Simulation summary

We ran r2SCAN on neutral V(Zr) in NTiZr₄ (C2/c) and found that its energy of a vacancy of the least electronegative element is 3.19 eV and its change of the net moment by a vacancy is 1.05 μB.

We ran r2SCAN on neutral V(Ta) in rock-salt tantalum carbide (Fm3̄m) and found that its energy of a vacancy of the least electronegative element is 3.24 eV and its change of the net moment by a vacancy is 0.00 μB.

We ran r2SCAN on neutral V(Ta) in tantalum hemicarbide (Pbcn) and found that its energy of a vacancy of the least electronegative element is 5.20 eV and its change of the net moment by a vacancy is 0.00 μB.